Calculated properties

LAK on r2SCAN geometries predicts that a Zn atom (bonded to 4 O; 3.84 Å from the defect) at interstitial H (charge -1; as H on metal; nearest metals Zn at 1.6 Å, Zn at 1.8 Å, In at 2.2 Å, Zn at 2.6 Å and Zn at 3.4 Å) in amorphous In-Zn oxide (In:Zn = 1:3) (remark: such values missed their lab check; a learned potential made the glass; usually not the lowest form at this charge; includes a lasting rearrangement of the glass) has a nuclear quadrupole coupling constant C_Q of ⁶⁷Zn of 12.2 MHz. rev-vdW-DF2 gives the band of the Si-Cl stretch of Cl bonded to Si (one mode per cell) at the reacting site before the step SiCl2(g) + Cl* → SiCl3* (at a surface Si atom) on Cl-terminated Si(110) (1.3 nm² cell) (remark: not checked against measurements) a per-cell infrared absorption intensity for light polarized normal to the surface of 6.1 km/mol. HSE06 hybrid DFT gives missing O atom near the interface of amorphous HfO2 with amorphous InGaZn4O7 (5.1 Å into the amorphous InGaZn4O7 from interface 2, at a site bonded to 2 Ga + 2 Zn, Fermi level at the VBM of amorphous InGaZn4O7, against O2 molecules) (remark: one site in one model; the defect moves or rebonds away from this site; a lower structure may be missing; not checked against measurements) a formation energy, charge state +2 of -1.98 eV. r2SCAN+rVV10 predicts that pyridine adsorbed on amorphous Al2O3 with 7.2 OH per 100 Å² of surface (1.11 nm² cell) (remark: includes a surface proton's move; one patch of a glass that a learned potential made; the slab has a lower form) has an adsorption-induced change in cell dipole moment, positive with the positive end outward of 0.65 e Å, a zero-point energy (ZPE) contribution to the adsorption energy of 0.07 eV and a harmonic-limit adsorption entropy at 250 °C, 1 bar of -170 J/(mol K). RPBE//rev-vdW-DF2 predicts that the NH3 adsorbate layer on the mixed Mo–N termination of β-Mo2N(001) (1.08 nm² cell) (remark: not checked against measurements) has an average chemisorption or physisorption energy per adsorbate at 0.9 per nm², negative if bound of -0.73 eV, an average chemisorption or physisorption energy per adsorbate at 3.7 per nm², negative if bound of -0.60 eV, an average chemisorption or physisorption energy per adsorbate at 5.6 per nm², negative if bound of -0.49 eV, an average chemisorption or physisorption energy per adsorbate at 7.4 per nm², negative if bound of -0.34 eV and an average chemisorption or physisorption energy per adsorbate at 8.3 per nm², negative if bound of -0.27 eV. rev-vdW-DF2 predicts that PF adspecies on the Si termination of CoSi2(111) has a shortest P-Co distance (adsorbate P, surface Co) of 2.29 angstrom, a shortest P-Si distance (adsorbate P, surface Si) of 2.39 angstrom and an internal F-P bond length of the adsorbate of 1.63 angstrom. PW6B95-D3(BJ)//ωB97X-D3(BJ) predicts that the protonolysis reaction SiH3N(CH3)2(g) + HI(g) → SiH3I(g) + HN(CH3)2(g) has an enthalpy of reaction at 298 K of -30.9 kJ/mol. optB88-vdW//rev-vdW-DF2 gives the reaction cyclo[CH2CH2CH2CHCHCH]* → chd* + H* on Al-terminated γ-TiAl(110) (chd: 1,3-cyclohexadiene) (remark: not checked against measurements) a reaction energy with each species adsorbed separately of 0.29 eV. HSE06 hybrid DFT predicts that one added water molecule (whole or as two hydroxyls) in amorphous In-Zn oxide (In:Zn = 2:1) (at a site beside a void where it rests at charge 0 as two hydroxyls, with O bonded to Zn at 1.94 Å, In at 2.18 Å, Zn at 2.23 Å, and O bonded to Zn at 2.20 Å, In at 2.20 Å, In at 2.21 Å, Fermi level at the conduction band minimum, against water vapour) (remark: a learned potential made the glass; not checked against measurements, and a related check on crystals missed; without dispersion; one site in one model) has a formation energy of the defect in the 0 charge state of -0.48 eV. ωB97M-V//r2SCAN+rVV10 with a CCSD(T) cluster correction predicts that the reaction O-H* + O-GaEt2* → (O)2GaEt* + C2H6 (later ligand exchange; following O-H* + GaEt3 → O-GaEt2* + C2H6; the grafted Ga is bonded to one O and one OH of the surface) on amorphous SiO2 with 4.1×10¹⁴ OH/cm² (1.45 nm² cell) (remark: not checked against measurements; one patch of a glass that a learned potential made) has a reaction energy ΔEr to the isolated products of -0.30 eV, a ΔE(ads. products), pre-desorption reaction energy of -0.55 eV and an energy needed to release the adsorbed product into the gas phase of 0.25 eV. PBE0-D3(BJ)//ωB97X-D3(BJ) gives the gas-phase reaction RuCp2 + SiH(OSiH3)3 → RuHCp + Si(OSiH3)3(cyclo[CHCHCHCHCH]) (second reactant: a molecular model of a hydride; surface modeled: silica) (remark: not checked against measurements) a relative enthalpy ΔH of the singlet TS in step 2 of 2 at 298 K (separated reactants as zero) of 190.4 kJ/mol. rev-vdW-DF2 gives an adlayer of NH2 on Si-terminated tetragonal WSi2(112) (1.24 nm² cell) (remark: not checked against measurements) an E_f per adsorbate at 0.8 nm⁻² (average, referenced to NH3(g) and H2(g)) of -1.07 eV. rev-vdW-DF2 predicts that Ir(Me-amd)(CO)2 adsorbed on Ir(111) (Me-amd: N,N'-dimethylacetamidinate) has an internal C-O bond length of the adsorbate of 1.18 angstrom. scalar-relativistic r2SCAN gives the Li–Cd pair (neutral atoms, isolated) (lowest electronic state found, spin-unrestricted) a net number of unpaired spins at a separation of 0.35 Å of 1, a net number of unpaired spins at a separation of 0.4 Å of 1, a net number of unpaired spins at a separation of 0.45 Å of 1, a net number of unpaired spins at a separation of 0.5 Å of 1, a net number of unpaired spins at a separation of 0.6 Å of 1 and a net number of unpaired spins at a separation of 0.7 Å of 1. rev-vdW-DF2 predicts that CH2C(CH)OH adsorbed on Ru(10-11) (remark: this method missed its lab check) has a formation energy w.r.t. CH4(g) + H2O(g) + H2(g) of 2.11 eV. r2SCAN meta-GGA predicts that 4H-SiC (P63mc) with N on 0.781% of the C sites (3.8×10²⁰ cm⁻³) (periodic array of neutral dopants, site beside 4 Si (hexagonal), at the undoped r2SCAN lattice, site symmetry 3m, no spin-orbit coupling) (remark: the same calculation in HSE06 missed its lab check; another form is close in energy, and other methods may prefer it) has an optical mass for the same number of electrons added to the frozen bands of the undoped host of 0.407 m0 and an unscreened free-carrier plasma energy from rigid filling of the undoped host's conduction bands to the same electron concentration of 1.13 eV. rev-vdW-DF2 gives CH3CC on Rh(111) (remark: this method missed its lab check) an E_form using CH4 gas and H2 gas as references of 2.81 eV. r2SCAN + spin-orbit coupling + Boltzmann transport with a constant relaxation time gives LaAu [No. 63] (r2SCAN structure, axes a < c < b) (remark: the same calculation in r2SCAN missed its lab check on Hall coefficients for a constant mean free path; the mean Hall coefficient's sign depends on the scattering that is assumed) a low-field Hall coefficient R0 for H ∥ a at T = 295 K of -1.56 ×10⁻¹⁰ m³/C, an ordinary low-field Hall coefficient RH for B ∥ b at 295 K (negative for electrons) of -1.47 ×10⁻¹⁰ m³/C, a weak-field ordinary Hall constant at 295 K for a c-axis field (positive if hole-like) of -2.00 ×10⁻¹⁰ m³/C and a low-field ordinary Hall constant at 295 K, averaged over field directions (positive if hole-like) of -1.68 ×10⁻¹⁰ m³/C. ωB97M-V without VV10//ωB97X-D3(BJ) gives gaseous RuCpEt(CO)2 (name: dicarbonyl(cyclopentadienyl)(ethyl)ruthenium) a permanent electric dipole moment of 2.98 D. r2SCAN+rVV10 predicts that the reaction O-[C5H13O2Si]* + Hf(OtBu)4 → O-Hf(OtBu)3* + [C5H13O2Si]OtBu* (Hf(OtBu)4 = tetrakis(tert-butoxo)hafnium) at a full inhibitor layer of trimethoxy(propyl)silane (bound by Si(nPr)(OMe)3 + H* → SiC5H13O2* + CH4O; 2.5 per nm²), less one molecule per cell, on amorphous HfO2 with 6.7 OH per 100 Å² of surface (1.19 nm² cell) (remark: an unconfirmed saddle; one patch of a glass that a learned potential made) has a transition-state Si-O distance of the reacting pairs, shorter of the two of 1.77 angstrom, a reacting Si-O distance at the transition state (longer of two) of 2.36 angstrom, a transition-state Hf-O distance of the reacting pairs, shorter of the two of 2.16 angstrom and a reacting Hf-O distance at the transition state (longer of two) of 2.42 angstrom. HSE06 hybrid DFT predicts that In-site B (BIn) in ZB InP (with the pure elements as reservoirs) (remark: not checked against measurements) has a defect formation energy E^f for a mid-gap Fermi level of 1.75 eV, a stable charge state q at midgap EF of 0.00 e and a formation energy in the 0 charge state with the Fermi level at the valence band maximum of 1.75 eV. HSE06 hybrid DFT predicts that Ga-site Ir (IrGa) in monoclinic Ga2O3 (on the 4i site with 6 O neighbours at a mean 2.00 Å) has a minimum Ir–O interatomic distance in charge state +2 of 1.91 angstrom, an off-centre displacement of the Ir atom at charge +2 of 0.05 angstrom, a minimum Ir–O interatomic distance in charge state +1 of 1.96 angstrom, an off-centre displacement of the Ir atom at charge +1 of 0.06 angstrom, a minimum Ir–O interatomic distance in charge state 0 of 2.03 angstrom and an off-centre displacement of the Ir atom at charge 0 of 0.08 angstrom. r2SCAN meta-GGA gives diffusion of Si-site As via Si vacancies in 4H-SiC (path: the lowest for long-range travel, charge +1) (remark: a change of spin could lower the barrier; a rival form or path lies close; not checked against measurements) a ΔP_min, lowest principal value of the transition-state elastic dipole tensor less the orientational average of the ground-state one (P > 0 for expansion) of -5.1 eV, a middle principal value of the elastic dipole difference between the transition state and the orientational average of the ground state, positive for expansion of 19.9 eV and a maximum eigenvalue of the elastic dipole difference P_saddle − ⟨Pgs⟩, with ⟨ ⟩ the average over orientations (positive = expansive) of 27.3 eV. PBE0-D3(BJ)//ωB97X-D3(BJ) predicts that the initial complex of SiH2Cl2 with AlI3 on the gas-phase ligand-exchange pathway to SiHCl2I + AlHI2 (singlet) (remark: not checked against measurements) has an enthalpy change from the free reactants at 298 K of -38.0 kJ/mol. rev-vdW-DF2 with HSE06 band edges predicts that Sn-site P (PSn) in tetragonal SnO (with the pure elements as reservoirs) (remark: an unsure finite-size correction; not checked against measurements) has a defect formation energy E^f for a mid-gap Fermi level of 0.92 eV and a stable charge state q at midgap EF of 1 e. r2SCAN meta-GGA gives Hg on C's site in C [Fd-3m] (net spin 1 μB at charge -1 and 0 μB at charge -2) (remark: such values missed their lab check) a Franck–Condon relaxation energy in charge state -1 after a vertical transition from charge state -2 of 0.10 eV, a SHR in charge state -1, from the geometry of charge state -2 of 2.9, an effective mode energy in charge state -1, one-dimensional -1/-2 configuration coordinate of 36 meV, a Franck–Condon relaxation energy in charge state -2 after a vertical transition from charge state -1 of 0.11 eV, a SHR in charge state -2, from the geometry of charge state -1 of 3.0 and an effective mode energy in charge state -2, one-dimensional -1/-2 configuration coordinate of 36 meV. optB86b-vdW on r2SCAN geometries gives Al-site Hf (HfAl) in TiAl3 [No. 139] (the lowest of the inequivalent sites, rich limits set by the pure elements or spontaneous vacancies, ignoring other compounds) (remark: not checked against measurements) a defect formation energy of dissolved Hf, Ti-rich chemical potentials, bulk Hf reference of -0.04 eV and a defect formation energy of dissolved Hf, Al-rich chemical potentials, bulk Hf reference of 0.50 eV. BEEF-vdW on rev-vdW-DF2 geometries predicts that an ordered monolayer of the phosphonic acid C10H6F17O3P (R-PO(OH)2 → RPO3H* + ½ H2, R = 1H,1H,2H,2H-perfluorodecyl) on bare Ag(111) (2.78 molecules per nm², 1 per cell) (remark: not checked against measurements) has a monolayer formation energy per molecule from the uncoated substrate and the vapor (negative values favorable) of -1.60 eV and a bare-surface work function Φ0 of 4.65 eV. r2SCAN meta-GGA predicts that ZnO (P63mc) with Sn on 1.39% of the Zn sites (5.9×10²⁰ cm⁻³) (periodic array of neutral dopants, at the undoped r2SCAN lattice) (remark: not checked against measurements) has a mean stress-free linear lattice strain of 0.230 %, a relative c-axis expansion expected on cell optimization of 0.341 %, a relative change in lattice parameter perpendicular to c at zero stress of 0.175 %, a solute lattice expansion coefficient (linear strain per solute number density) of 3.92 Å3 and a theoretical bandgap shift caused solely by the dopants' lattice strain of -0.012 eV. HISS + transition-state theory with a kT/h prefactor gives a vacant N site near the interface of Si3N4 on both polar faces of GaN (1.2 Å into the amorphous Si3N4 from interface 1, the Ga face, (0001), of GaN against Si3N4, total charge +2, reaction: H in the N vacancy → the vacancy + H on a nearby anion) (remark: one path at one site in one model; a higher saddle may be missing; more than one step, with one saddle converged; not checked against measurements) a log10 of the forward rate constant (s⁻¹) from the ZPE-corrected barrier at 125 °C of -21.0 and a log10 of the forward rate constant (s⁻¹) from the ZPE-corrected barrier at 400 °C of -6.9. r2SCAN+rVV10//rev-vdW-DF2 predicts that the elementary step SiHF2* → SiHF* + F* on the Si-terminated (011) surface of PtSi (axes b < a < c) (remark: the same calculation in rev-vdW-DF2 missed its lab check) has a forward activation barrier from the adsorbed reactant of 0.66 eV. transition-state theory on optB88-vdW//r2SCAN+rVV10 (no better than guessing on published processes) gives the initial uptake of methoxo(methyl)bis(methylcyclopentadienyl)hafnium after the inhibitor (dimethylamino)trimethylsilane (100 Pa; a layer with a one-molecule gap in each cell wherever it stays) on clean Cu(111) compared with amorphous SiO2 with an OH density of 4.1 nm⁻² (precursor at 10 Pa) (remark: r2SCAN+rVV10 missed its lab check on sticking probabilities; first steps on ideal surfaces, not a film's selectivity; one patch of a glass that a learned potential made; the limits are for a further step that takes 1 s or no time; the reference surface relaxed to a lower form; the slab has a lower form; this approach missed its lab check on selectivity; uptake on Cu(111) may be too high; uptake on SiO2 may be too high) a lower bound on log10(r_uptake on Cu(111) / r_uptake on SiO2) at 150 °C of -5.2, a lower bound on log10(r_uptake on Cu(111) / r_uptake on SiO2) at 250 °C of -4.8, a log10(uptake rate on Cu(111) / uptake rate on SiO2) at 150 °C, upper limit of 3.0 and a log10(uptake rate on Cu(111) / uptake rate on SiO2) at 250 °C, upper limit of 1.8.